First-principles data

Calculations on the reaction H(surface) + 1/2 Br2(g) → Br(surface) + 1/2 H2(g) on H-passivated Ge(110) (one H per top Ge atom) in which 0.7 H/nm² have been swapped for Br (1.36 nm² surface cell) with RPBE//r2SCAN+rVV10 (remark: r2SCAN+rVV10 missed its lab check on metals) yield a mean differential reaction energy over the range from zero to this coverage of -1.11 eV.

With hybrid DFT (HSE06), we obtain for the Al–N complex (Al(Si)–N(O)) in zircon (ZrSiO4) (charge +3, spin 1/2, about C1 symmetry, nucleus: O with 1 Si at 1.63 Å and 2 Zr at 2.16 to 2.23 Å, 3.17 Å from the atom with the most spin) a ¹⁷O principal hyperfine coupling constant (smallest in magnitude) of -0.27 MHz, a principal component of A(¹⁷O) with the second-largest magnitude of -0.33 MHz, a largest-magnitude principal value of the ¹⁷O hyperfine tensor of -3.19 MHz and a core contribution to the ¹⁷O Fermi contact term of 0.61 MHz.